Q: What does transition-state theory on r2SCAN+rVV10 give for the reaction [C4H12NSi]* + MoCl5 → Cl* + [C4H12NSi]MoCl4* at a full inhibitor layer of (dimethylamino)trimethylsilane (bound by SiMe3(NMe2) → SiC4H12N* + CH3*; 0.9 per nm²) on bare amorphous Al2O3 (1.11 nm² cell, gas at 10 Pa) (remark: not checked against measurements; from a constrained structure, not a true saddle; in the adsorbed product the ligand only bridges to the surface; one patch of a glass that a learned potential made; the product can fall back, so it assumes a further step that takes 1 s; the true top may be higher; with estimated vibrations)?
A: The log10 of the net rate per site in s⁻¹, ignoring competing reactions (250 °C) is -12.1, the log10 of the net rate per site in s⁻¹, ignoring competing reactions (400 °C) is -12.5 and the log10 of the net rate per site in s⁻¹, ignoring competing reactions (550 °C) is -12.8.

Task: estimate the PBEsol result for wurtzite AlN with B on 4.17% of the cation sites ((0001) film at 0% biaxial strain, one quasi-random Al46B2N48 cell, single domain) (remark: not checked against measurements).
Answer: elastic constant C11 386 GPa, elastic constant C12 138 GPa, elastic constant C13 109 GPa, elastic constant C33 362 GPa and elastic constant C44 114 GPa

Task: estimate the RPBE on r2SCAN geometries result for Ni_Ti in TiC (titanium carbide) (space group Fm-3m) (remark: not checked against measurements).
Answer: solution energy (against bulk Ni and bulk Ti) 4.62 eV

Task: estimate the PBEsol (partly with r2SCAN force constants) + T-matrix and Boltzmann transport result for Sb_Ge in zinc-blende GeSi (single-mode RTA at T = 300 K, ordered approximant, net defect charge +1 e, 1×10²⁶ defects/m³, e-ph scattering omitted) (remark: the same calculation in r2SCAN missed its lab check on dopants that give free carriers; the real, disordered material conducts heat much less well).
Answer: phonon frequency (below which 50% of the heat is carried) 1.6 THz and phonon mean free path (below which 50% of the heat is carried) 850 nm